B2BiO6Sc [R-3], 300 K
functional: r2SCAN
κ_ph: 4.7 W/m-K
phonon thermal conductivity of the isotopically pure crystal: 4.8 W/m-K
lattice thermal conductivity at a grain size of 100 nm: 3.5 W/m-K
thermal diffusivity α (lattice only): 2.0 mm²/s
heat capacity at constant volume (C_v): 2.39 MJ/(m³ K)
mode-heat-capacity-weighted average anharmonic linewidth as a percentage of frequency: 2.5

F6NiZr [R-3], 300 K
functional: r2SCAN+U
κ_ph: 3.9 W/m-K
phonon thermal conductivity of the isotopically pure crystal: 3.9 W/m-K
lattice thermal conductivity at a grain size of 100 nm: 3.3 W/m-K
thermal diffusivity α (lattice only): 1.6 mm²/s
heat capacity at constant volume (C_v): 2.42 MJ/(m³ K)
mode-heat-capacity-weighted average anharmonic linewidth as a percentage of frequency: 3.4